orthorhombic LaGeSi (Imma) by r2SCAN => ε_2^inter(3 eV) 15, ε_2^inter(5 eV) 9.3
trigonal Rb₃Cd₂MnF₉ (P3̄m1) by r2SCAN+U => formation enthalpy -2.8 eV per atom
monoclinic Y₂HfNbN₄ (P2/m) by r2SCAN (remark: metallic, and in good metals electrons carry most of the heat) => Pugh's ratio B/G 1.46, speed of longitudinal sound waves 7.27 km s⁻¹, shear wave velocity 4.35 km s⁻¹, average acoustic velocity 4.81 km s⁻¹, Θ_D 616 K, κ_ph,min 1.6 W/mK
AcRh2Sn (R-3m) by r2SCAN => Ac 6d PDOS per atom integrated over occupied states 2.0, occupied Ac 6d band center relative to the Fermi level -2.59 eV, Ac 5f PDOS per atom integrated over occupied states 0.4, occupied Ac 5f band center relative to the Fermi level -2.40 eV, Rh 4d PDOS per atom integrated over occupied states 8.4, occupied Rh 4d band center relative to the Fermi level -2.19 eV